Simulation summary

[MACE-MPA-0 (machine-learned potential)] NbRuN in P3m1 (remark: doubtful: it relaxed to a cell whose proportions differ from the given one's by over 8%): bulk modulus = 212 GPa
[GGA-PBEsol] AlIn2PSb2 in I-4m2, at the lattice parameters of In2AlAsSb2: bulk modulus = 44 GPa